Simulation summary

ωB97M-V//ωB97X-D3(BJ) predicts that gaseous TeF5 (name: tellurium pentafluoride) has a F 2p contribution to the orbital from which the electron is removed in vertical ionisation of 52 %, a Te 5s contribution to the orbital from which the electron is removed in vertical ionisation of 26 %, a Te 5p contribution to the orbital from which the electron is removed in vertical ionisation of 17 % and a r_rms (ionized orbital, vertical ionization) of 1.7 Å.
ωB97M-V//ωB97X-D3(BJ) predicts that gaseous CrOF4 (name: tetrafluorooxochromium) has a F 2p contribution to the orbital from which the electron is removed in vertical ionisation of 99 % and a r_rms (ionized orbital, vertical ionization) of 1.6 Å.
ωB97M-V//ωB97X-D3(BJ) predicts that gaseous InHF2 (name: difluorohydridoindium) has a F 2p contribution to the orbital from which the electron is removed in vertical ionisation of 57 %, a H 1s contribution to the orbital from which the electron is removed in vertical ionisation of 30 %, an In 5s contribution to the orbital from which the electron is removed in vertical ionisation of 5 % and a r_rms (ionized orbital, vertical ionization) of 1.9 Å.
ωB97M-V//ωB97X-D3(BJ) gives gaseous TiF4(NCMe) (name: (acetonitrile)tetrafluorotitanium) a F 2p contribution to the orbital from which the electron is removed in vertical ionisation of 35 %, a N 2p contribution to the orbital from which the electron is removed in vertical ionisation of 32 %, a C 2p contribution to the orbital from which the electron is removed in vertical ionisation of 25 %, a H 1s contribution to the orbital from which the electron is removed in vertical ionisation of 5 % and a r_rms (ionized orbital, vertical ionization) of 2.1 Å.
ωB97M-V//ωB97X-D3(BJ) predicts that gaseous PtF4 (name: platinum tetrafluoride) has a F 2p contribution to the orbital from which the electron is removed in vertical ionisation of 50 %, a Pt 5d contribution to the orbital from which the electron is removed in vertical ionisation of 49 % and a r_rms (ionized orbital, vertical ionization) of 1.5 Å.